Simulation summary

monoclinic HfO2 (P21/c), vacancy of Hf next to a vacancy of O, charge -1, spin 1/2, on the O site with 3 Hf at a mean 2.08 Å, about C1 symmetry, nucleus: Hf with 7 O at 2.05 to 2.23 Å, 2.19 Å from the atom with the most spin | HSE06 (remark: this charge is never the stable one; the isotropic part lacks core polarization) | ¹⁷⁷Hf isotropic hyperfine parameter a_iso -19.1 MHz | axial hyperfine constant b of hafnium-177 with A∥ = a + 2b -0.25 MHz